Compound; System; Theory; Remark; Quadrupole coupling C_Q of ¹¹⁵In [MHz]
amorphous 4:2:3 indium-gallium-zinc oxide; "In atom (bonded to 5 O and 1 H; to 5 O without the defect; 2.16 Å from the defect) at an O vacancy holding one H (charge +1; as H on metal; the missing O was bonded to 1 In, 1 Ga and 1 Zn; nearest metals Ga at 2.0 Å, Zn at 2.0 Å, In at 2.2 Å, In at 3.2 Å and In at 3.3 Å)"; HSE06 on r2SCAN geometries; "such values missed their lab check, which had only other elements; a learned potential made the glass; includes a lasting rearrangement of the glass"; -224